A S–Mg defect pair (S_O–Mg_Hf) in monoclinic HfO₂ [P2₁/c] (charge +1, spin 1/2, on the O site with 3 Hf at a mean 2.08 Å, about C1 symmetry) was studied in DD-PBE0 on HSE06 geometries (remark: this charge is never the stable one), where its sum of Hf atomic spin populations equals 0.03 electrons, its sum of Mg atomic spin populations equals 0.00 electrons, its sum of O atomic spin populations equals 0.37 electrons and its sum of S atomic spin populations equals 0.60 electrons.